Simulation summary

Task: estimate the r2SCAN+U, scaled to measurement result for LiZnVO4 (R-3).
Answer: r²SCAN+U emission energy E$_{em}$ of Mn²⁺ 2.25 eV

Task: estimate the r2SCAN+U, scaled to measurement result for tetragonal Cs$_3$CaCl$_5$ (No. 140).
Answer: r²SCAN+U emission energy E$_{em}$ of Mn²⁺ 2.33 eV

Q: What does r2SCAN+U, scaled to measurement give for Cd2SbO2(PO4) (Cmc21)?
A: The r²SCAN+U emission energy E$_{em}$ of Mn²⁺ is 1.97 eV.

Task: estimate the r2SCAN+U, scaled to measurement result for triclinic Cs$_3$Mg(PH$_2$)$_2$(PO$_4$) (No. 2) (ion: Mn2+).
Answer: r²SCAN+U emission energy E$_{em}$ of Mn²⁺ 2.45 eV

Task: estimate the r2SCAN+U, scaled to measurement result for trigonal MgB$_2$H$_2$F$_6$ (No. 147).
Answer: r²SCAN+U emission energy E$_{em}$ of Mn²⁺ 2.21 eV

Q: What does r2SCAN+U, scaled to measurement give for orthorhombic Rb$_2$ZnSi$_2$O$_6$ (No. 20)?
A: The r²SCAN+U emission energy E$_{em}$ of Mn²⁺ is 2.40 eV.

Q: What does r2SCAN+U, scaled to measurement give for BaCdGeS4 (Ama2) (ion: Mn2+)?
A: The r²SCAN+U emission energy E$_{em}$ of Mn²⁺ is 1.84 eV.

Q: What does r2SCAN+U, scaled to measurement give for orthorhombic Na$_2$MgCl$_4$ (No. 55)?
A: The r²SCAN+U emission energy E$_{em}$ of Mn²⁺ is 1.98 eV.

Q: What does r2SCAN+U, scaled to measurement give for KTlZn2F6 (Fm-3m)?
A: The r²SCAN+U emission energy E$_{em}$ of Mn²⁺ is 2.12 eV.

Task: estimate the r2SCAN+U, scaled to measurement result for rhombohedral CaTi(BO$_3$)$_2$ (No. 148).
Answer: r²SCAN+U emission energy E$_{em}$ of Mn²⁺ 2.23 eV

Task: estimate the r2SCAN+U, scaled to measurement result for orthorhombic Zn$_3$As$_2$O$_6$ (No. 55).
Answer: r²SCAN+U emission energy E$_{em}$ of Mn²⁺ 2.29 eV

Q: What does r2SCAN+U, scaled to measurement give for Ba2ZnCl6 (P21) (ion: Mn2+)?
A: The r²SCAN+U emission energy E$_{em}$ of Mn²⁺ is 1.87 eV.